Computed values

Q: What does r2SCAN+rVV10 give for the reaction Si-O-H* + Zr(NMe2)4 → Si-O-Zr(NMe2)3* + HNMe2 (next cycle's ligand exchange; following O-H* + SiCl4 → O-SiCl3* + HCl and then O-SiCl3* + H2O → O-SiCl2(OH)* + HCl and then O-SiCl2(OH)* + H2O → O-SiCl(OH)2* + HCl and then O-SiCl(OH)2* + H2O → O-Si(OH)3* + HCl; the grafted Si is bonded to one O of the surface) on OH-terminated α-cristobalite SiO2(101) with 4.9 OH nm⁻² as single silanols (slab area 1.63 nm² per cell)?
A: The calculated electronic gap of the thin slab model with its surface states prior to the reaction step is 6.56 eV and the calculated thin-slab E_g including surface states after reaction and desorption of any gaseous byproduct is 3.76 eV.

Task: estimate the DFT-HSE06 result for Nb replacing Hf paired with Ca replacing Hf in m-hafnium oxide (charge 0, spin 1/2, about C1 symmetry, nucleus: O with 3 Hf at 2.04 to 2.16 Å, 2.61 Å from the atom with the most spin) (remark: this charge is never the stable one).
Answer: local p-channel spin population (PAW-sphere projection) 0.079 electrons

Task: estimate the DFT-HSE06 result for B replacing Si paired with Al replacing Si in β-silicon nitride (charge -1, spin 1/2, about Cs symmetry, nucleus: Si with 4 N at 1.73 to 1.76 Å, 3.22 Å from the atom with the most spin, mean of 2 alike).
Answer: spin density integrated over the atom's Voronoi cell 0.000 electrons and N_d↑ − N_d↓ in the atom's PAW sphere 0.001 electrons

Task: estimate the optB88-vdW//rev-vdW-DF2 result for the reaction CH3OH* → CH3O* + H* on Ru(0001) precovered with 1.9 chd per nm² (1.59 nm² cell, chd: 1,3-cyclohexadiene) (remark: the same calculation in rev-vdW-DF2 missed its lab check on clean surfaces' barriers).
Answer: E_TS − E_IS, with the adsorbed reactant as initial state 0.67 eV and reverse activation barrier from the separately adsorbed products 1.16 eV

Q: What does ωB97M-V/SMD//B3LYP-D4 give for H2O2-induced Si–Ge bond oxidation with F⁻ participation in aqueous medium for a cluster mimicking SiGe (SiH3-GeH3) (1 mol dm⁻³ preassociated etchant, 3 further water molecules treated explicitly, oxidation in more than one elementary step) (remark: this method missed its lab check; ωB97M-V's barriers for Ge and SiGe are far above those from measured etch rates)?
A: The overall free-energy barrier ΔG‡ (25 °C, largest climb from the reactants or any earlier minimum) is 103.0 kJ mol⁻¹ and the decadic logarithm of the Eyring–Polanyi rate per bond in s⁻¹ at 25 °C with the pre-formed etchant complex at 1 mol dm⁻³ is -5.3.

Q: What does HSE06 band edges on the r2SCAN+rVV10 line-up give for a shorted metal-ferroelectric-metal structure of Pca2_1 HfO2(001) with Ti-terminated TiN(111) as top and bottom electrodes (8 cation planes thick, rock-salt TiN strained to fit the film, abrupt single-domain model, polarization counted from cubic fluorite, with 1/2 O removed and 1/2 F added for each outermost cation at its top interface, polarized toward the top interface) (remark: this method missed its lab check)?
A: The φ_Bn at the interface where P points from the electrode into the film is 1.52 eV, the electron barrier height for polarization directed toward the interface is 1.39 eV, the hole Schottky barrier height with polarization pointing away from the interface is 4.61 eV and the φ_Bp at the interface where P points from the film into the electrode is 4.74 eV.

Task: estimate the DFT-r2SCAN result for a suspended (100)-oriented film, 0.67 nm in thickness, of niobium phosphide (NbP) in I41md, No. 109 (4-atomic-layer slab, ordered F adsorption on the top side at a coverage of 2.6 × 10¹⁴ atoms/cm²) (remark: this method missed its lab check on elements' work functions).
Answer: (Φ_top + Φ_bottom)/2 4.68 eV

Q: What does DFT-PBEsol give for a F adatom on Rh(110)?
A: The d_min(adatom–Rh) at the lowest-energy adsorption site is 2.09 Å, the adatom height at the lowest-energy site, relative to the outermost atom of the clean surface is 1.65 Å, the Bader charge in the most favourable adsorption site is -0.60 e and the size of the adatom's Hirshfeld spin moment at its lowest-energy binding site is 0.00 μ_B.